{"compound": "Cu2 Hg1 S4 Sn1", "space_group": "I-42m, No. 121", "system": "-2.4% uniaxial strain along [100]", "method": "MACE-MPA-0 (machine-learned potential)", "remark": "without LO-TO splitting", "highest zone-center phonon frequency [cm-1]": 317}
{"compound": "Hf1 O3 Zn1", "space_group": "R-3, No. 148", "method": "LDA (VWN)", "calculated band gap [eV]": 3.9}
{"compound": "Ir1 Pb1", "space_group": "Cmcm, No. 63", "method": "r2SCAN", "density [g/cm³]": 15.78, "mean distance to the nearest neighbour [Å]": 2.778, "lattice constant a [Å]": 4.144, "lattice constant b [Å]": 7.167, "lattice constant c [Å]": 5.660, "mean distance from the Pb site to its 6 nearest neighbours [Å]": 2.778}
{"compound": "Ru4PtAl5", "space_group": "P4/mmm", "system": "on the lattice of Co4PtAl5", "method": "LDA", "density of states within about 0.2 eV of the Fermi level [states/eV per atom]": 0.501}
{"compound": "cobalt disilicide", "space_group": "I4/mcm, No. 140", "method": "HSE06", "density of states within about 0.4 eV of the Fermi level [states/eV per atom]": 0.247}
{"compound": "Ag2 Co1 In1 Pd1", "space_group": "P3m1, No. 156", "system": "+0.8% biaxial strain in the (0001) plane", "method": "r2SCAN+rVV10", "volume [Å³/atom]": 18}
{"compound": "Ag2 Cs1 Na1 Se2", "space_group": "P-3m1, No. 164", "method": "PBEsol", "shear modulus (Hill average) [GPa]": 15.92, "Young's modulus (Hill average) [GPa]": 41.31, "elastic constant C11 [GPa]": 83.84, "elastic constant C12 [GPa]": 37.54, "elastic constant C13 [GPa]": 23.27, "elastic constant C33 [GPa]": 28.06}
{"compound": "Cs2KInI4", "space_group": "P2/m", "method": "r2SCAN+rVV10", "calculated band gap [eV]": 3.1}
{"compound": "Ca1 Cu2 Ge1 Ti1", "space_group": "I-4m2, No. 119", "system": "on the lattice of CaTiIr2Ge", "method": "r2SCAN", "remark": "doubtful", "phonon-limited resistivity at 300 K [μΩ cm]": 125}
{"compound": "Al3 As1 Sb2", "space_group": "P6₃mc, No. 186", "method": "LDA", "volume [Å³/atom]": 26}
{"compound": "WAgGa2", "space_group": "P4/mmm", "method": "SCAN", "remark": "doubtful", "mean Fermi velocity [10⁵ m/s]": 7.302}
{"compound": "Co1 Cu5", "space_group": "P4/mmm, No. 123", "method": "PBEsol", "elastic constant C13 [GPa]": 150.4, "elastic constant C33 [GPa]": 225.0, "elastic constant C44 [GPa]": 96.87, "largest spin moment on one atom [μB]": 1.641, "Poisson's ratio (Hill average)": 0.339, "longitudinal speed of sound in a polycrystal [km/s]": 5.312}
{"compound": "Ir1 Ni1 Ti1 Zn1", "space_group": "I-4m2, No. 119", "method": "LDA", "density of states within about 0.2 eV of the Fermi level [states/eV per atom]": 0.378, "mean Fermi velocity [10⁵ m/s]": 5.093}
{"compound": "Nb1 O10 Ta1 V2", "space_group": "Amm2, No. 38", "method": "HSE06", "calculated smallest direct gap [eV]": 3.028}
{"compound": "Ag2 Al1 F6 Na1", "space_group": "R-3, No. 148", "method": "RPA@r2SCAN", "formation energy [eV/atom]": -2.6}
{"compound": "Mg3HgZn4Te8", "space_group": "P3m1", "method": "PBEsol", "elastic constant C13 [GPa]": 27.23, "elastic constant C33 [GPa]": 79.55, "elastic constant C44 [GPa]": 12.48, "Poisson's ratio (Hill average)": 0.335, "longitudinal speed of sound in a polycrystal [km/s]": 3.478, "transverse speed of sound in a polycrystal [km/s]": 1.734}
{"compound": "Au5 Sn2", "space_group": "P4/mmm, No. 123", "method": "r2SCAN", "formation energy [eV/atom]": 0.0}
{"compound": "Au2 La1 Zn3", "space_group": "P6/mmm, No. 191", "method": "r2SCAN", "calculated band gap [eV]": 0.0}
{"compound": "Ag3 Ca1 Ga2", "space_group": "Cmmm, No. 65", "system": "-1% biaxial strain in the (001) plane", "method": "HSE06", "lowest optical phonon at the zone centre (negative if imaginary) [cm⁻¹]": 49.15}
{"compound": "Al4 As2 In1 P3", "space_group": "I-4m2, No. 119", "system": "on the lattice of InGa4P3As2", "method": "r2SCAN", "lowest optical phonon at the zone centre (negative if imaginary) [cm⁻¹]": 58.59}
{"compound": "Al3 Co4 In3 Ni2", "space_group": "I4/mmm, No. 139", "method": "BLYP", "remark": "doubtful: it includes the strain energy of another functional's geometry", "formation energy [eV/atom]": 0.0}
{"compound": "InAl3P3As", "space_group": "Pmm2", "system": "+0.75% biaxial strain in the (001) plane", "method": "HSE06", "calculated smallest direct gap [eV]": 2.224}
{"compound": "As1 In5 O2 P2 S1", "space_group": "Pmm2, No. 25", "method": "r2SCAN", "formation energy [eV/atom]": -0.7}
{"compound": "Ag1 H1 S1", "space_group": "Aem2, No. 39", "method": "PBEsol+D3(BJ)", "remark": "doubtful: it relaxed to a cell whose proportions differ from the given one's by over 8%; without LO-TO splitting", "highest zone-center phonon frequency [cm-1]": 2118}